silicon nitride wet-etch step in which H2O cleaves the Si-N bond of the model cluster Si(NH₂)₂(OH)-NHSiH₃ in aqueous solution, 1 further explicit water, in pure water, associative path; ωB97M-V/SMD//B3LYP-D4 (remark: this method missed its lab check; ωB97M-V's Si-N barriers are far below those from measured etch rates); ΔG‡(25 °C, largest rise from reactants or any earlier minimum) 74.0 kJ/mol; base-10 logarithm of the per-bond Eyring rate (s⁻¹) in neat water at 25 °C -0.2
wurtzite BeO (P63mc), F on O's site, net spin 0 μB at charge +1 and 1 μB at charge 0; HISS (remark: one charge is never the lowest (negative U); such values missed their lab check); relaxation energy in charge state +1, from the equilibrium geometry of charge state 0 2.90 eV; SHR in charge state +1, from the geometry of charge state 0 49; ħΩ (charge +1, +1/0 configuration coordinate) 55 meV; ħΩ (charge 0, +1/0 configuration coordinate) 55 meV; luminescence band width at 0 K for capture of a hole by the defect with charge 0 0.98 eV
the reaction Al(MeCp)(CH3)* → Al(MeCp)* + CH3* on Al-terminated D023-ZrAl3(110); r2SCAN+rVV10//rev-vdW-DF2 (remark: the same calculation in rev-vdW-DF2 missed its lab check); forward activation barrier from the adsorbed reactant 0.10 eV
amorphous In-Ga-Zn-O (In:Ga:Zn = 2:1:3), Ga atom (bonded to 4 O at 1.82 to 1.90 Å), melt-quench model no. 6, without defects; r2SCAN with semicore states (remark: such values missed their lab check; a learned potential made the glass); ⁷¹Ga NMR quadrupolar coupling parameter C_Q 22.1 MHz
CO adsorbed on zinc-blende ZnS(110), with one H₂S for each top Zn, a third of them split into SH and H, non-dissociative adsorption, θ = 0.82 nm⁻²; rev-vdW-DF2//r2SCAN+rVV10 (remark: not checked against measurements; the surface is metastable, as it has a lower form); adsorption energy, negative when adsorption is favourable -0.17 eV
a single Ru adatom on Pt(111) under 3% of biaxial compression; transition-state theory on PBEsol with r2SCAN+rVV10's prefactor (remark: not checked against measurements; only a scale, as the barrier is under 3 kT); site-to-site jump frequency per path along the easiest direction at 400 °C 1.3e+11 s⁻¹
the reaction H2O* → OH* + H* on Rh(111) precovered with 1.9 (EtCp) per nm², 1.57 nm² cell; r2SCAN+rVV10//rev-vdW-DF2 (remark: the same calculation in rev-vdW-DF2 missed its lab check on clean surfaces' barriers; the slab's lower magnetic state isn't used; it binds differently on the clean surface; the clean surface's cell may differ in width); transition-state energy relative to that on the clean surface, both referenced to the gas phase -0.12 eV
an O vacancy with added N near the interface of SiO2 on Si(001) (model 3), 5.6 Å into the amorphous SiO2 from interface 1; DFT (r2SCAN) (remark: one site in one model; not checked against measurements); reaction energy ΔE for passivation with a reservoir of N₂ molecules (Fermi level in the middle of the silicon band gap, negative when exothermic) -1.64 eV; energy of passivation by NH₃ with elimination of 3/2 H₂ (EF midway between the Si VBM and CBM, negative if exothermic) -0.65 eV
Ni3Si (Pm-3m), dissolved Be, rich limits set by the pure elements or spontaneous vacancies, ignoring other compounds; RPBE on r2SCAN geometries (remark: the same calculation in r2SCAN missed its lab check; this route is in doubt); activation energy for Ni-vacancy-mediated diffusion at equilibrium under Ni-rich conditions, referenced to the most stable site 2.67 eV; equilibrium Ea for Ni-vacancy-assisted diffusion from the ground-state site, Si-rich 1.72 eV
gaseous RhF3; PBE0-D3(BJ)//ωB97X-D3(BJ); ΔE(triplet → singlet) 49.6 kJ/mol
aqueous Si–N cleavage of the Si(NH₂)₃-NH₂ cluster model of SiN_x with water as the reactant and H₃PO₄ as the promoter, 1 M etchant, 3 more waters treated explicitly, associative channel; ωB97M-V/C-PCM//B3LYP-D4 (remark: this method missed its lab check; in ωB97M-V/SMD it lies below a neighboring minimum, so is no barrier from that side); TS2 free energy vs. free reactants (2 H transfers, 25 °C) -2.6 kJ/mol
α-cristobalite SiO₂(101) terminated by 4.9 non-geminal single silanol groups per nm², reaction O-Fe(iPr-amd)* + H2S → O-Fe(SH)* + HiPr-amd (co-reactant's ligand exchange; following O-H* + Fe(iPr-amd)2 → O-Fe(iPr-amd)* + HiPr-amd; the grafted Fe is bonded to one O and one OH of the surface; iPr-amd = N,N'-diisopropylacetamidinato), 1.63 nm² simulation cell; rev-vdW-DF2//r2SCAN+rVV10 (remark: r2SCAN+rVV10 missed its lab check on barriers); transition-state energy relative to the adsorbed state 0.26 eV; energy of the transition state above the separated reactants -0.33 eV; reverse barrier height with respect to the products in their adsorbed state 1.18 eV; overall activation energy, largest rise from any state to a later one, with desorption included 1.74 eV